Computed values

We ran r2SCAN on HSE06 geometries on Ag on Al's site in wurtzite AlN (space group P63mc) (charge -1, spin 1/2, about C3v symmetry, nucleus: N with 4 Al at 1.88 to 1.91 Å, 2.9 Å from the atom with the most spin, mean of 3 alike) (remark: in a test radical the isotropic part was over 25% off the all-electron value) and found that its ¹⁴N isotropic hyperfine coupling constant is 2.97 MHz and its nitrogen-14 anisotropic hyperfine parameter (A∥ − a)/2 is 1.16 MHz.
We ran PBEsol on HSE06 geometries on a silicon-on-boron substitution neighboring interstitial hydrogen in zinc-blende BN (charge +1, spin 1/2, about C3v symmetry, nucleus: N with 4 B at 1.53 to 1.57 Å, 3.13 Å from the atom with the most spin, mean of 3 alike) (remark: this charge is never the stable one) and found that its ¹⁴N isotropic hyperfine coupling constant is 6.76 MHz, its nitrogen-14 anisotropic hyperfine parameter (A∥ − a)/2 is 0.57 MHz, its ¹⁴N NQCC is -0.16 MHz and its local spin population from Voronoi analysis is 0.009 electrons.